Computed values

[r2SCAN+rVV10//rev-vdW-DF2] the reaction N2* → 2 N* on Mo(110) precovered with 7.1 NH per nm², 1.12 nm² cell (remark: the same calculation in rev-vdW-DF2 missed its lab check on clean surfaces' barriers; the layer has a lower arrangement that the search missed; the layer rearranges into a higher form than its reference, and a lower one may exist; the search may have missed a lower arrangement of the layer): activation barrier from the adsorbed reactant = 0.77 eV, reverse activation barrier from the separately adsorbed products = 3.06 eV, energy of the transition state less that on the clean surface, both relative to the gas = 0.67 eV
[RPBE//rev-vdW-DF2] reaction Mo((CH3)3CNH2)((CH3)3CN)(NH2)* → Mo((CH3)3CN)(NH2)* + (CH3)3CNH2* on Mo/N-terminated β-Mo2N(001) (remark: the saddle is mainly another motion than the bond's breaking): activation barrier from the adsorbed reactant = 0.46 eV
[r2SCAN+rVV10//rev-vdW-DF2] splitting of adsorbed CH2CCH into adsorbed CHCCH and one hydrogen adatom on the nitrogen-terminated (10-11) plane of epsilon-phase TaN (remark: the same calculation in rev-vdW-DF2 missed its lab check): activation barrier from the adsorbed reactant = 1.79 eV
[rev-vdW-DF2] decomposition of adsorbed SiHN(C(CH3)(NCH3))(CH3) to adsorbed N,N'-dimethylacetamidinate and adsorbed SiH over Ru(10-15), Me-amd: N,N'-dimethylacetamidinate (remark: this method missed its lab check; a lower path, on which other bonds change too, may exist): activation barrier from the adsorbed reactant = 0.89 eV
[RPBE//rev-vdW-DF2] reaction Rh(CH3CH(CH2)CH3)F3* → Rh(CH3CH(CH2)CH3)F2* + F* on Al/Rh-terminated RhAl(110): activation barrier from the adsorbed reactant = 0.27 eV
[rev-vdW-DF2] the reaction cyclo[CH2CHCHCHCH2CHCHCH]* → cyclo[CH2CHCHCHCHCHCHCH]* + H* on Al-terminated θ-CuAl2(001) (remark: this method missed its lab check): activation barrier from the adsorbed reactant = 1.13 eV
[rev-vdW-DF2] CH3C(O)CC(CH3)O(a) → CH3CCC(CH3)O(a) + O(a) on the Al-terminated (100) face of RuAl (remark: this method missed its lab check): activation barrier from the adsorbed reactant = 1.08 eV
[optB88-vdW//rev-vdW-DF2] reaction Rh(acac)(cod)* → Rh(cod)* + acac* on Rh(111) precovered with 1.3 acac per nm², 1.57 nm² cell, acac: acetylacetonate, cod: 1,5-cyclooctadiene (remark: the same calculation in rev-vdW-DF2 missed its lab check on clean surfaces' barriers): activation barrier from the adsorbed reactant = 0.40 eV, energy of the transition state relative to the gas-phase reactant = -2.14 eV
[rev-vdW-DF2] the reaction AlClI2* → AlClI* + I* on Al/Ir-terminated IrAl(110) (remark: this method missed its lab check): activation barrier from the adsorbed reactant = 0.03 eV, energy of the transition state relative to the gas-phase reactant = -3.18 eV
[r2SCAN+rVV10//rev-vdW-DF2] acac ligand loss from Al(N(CH3)2)2(acac)* to give Al(N(CH3)2)2* and acac* on the Al/Sc termination of Al3Sc(111), acac: acetylacetonate (remark: the same calculation in rev-vdW-DF2 missed its lab check; DFT didn't follow the whole path): activation barrier from the adsorbed reactant = 0.96 eV, energy of the transition state relative to the gas-phase reactant = -1.21 eV
[RPBE//rev-vdW-DF2] CH2OH(a) → CHOH(a) + H(a) on the Al-terminated (110) face of Al3Ta: activation barrier from the adsorbed reactant = 1.79 eV
[RPBE//rev-vdW-DF2] CHCCHCHCHC* → CCHCHCHC* + CH* on Ir(111): activation barrier from the adsorbed reactant = 0.73 eV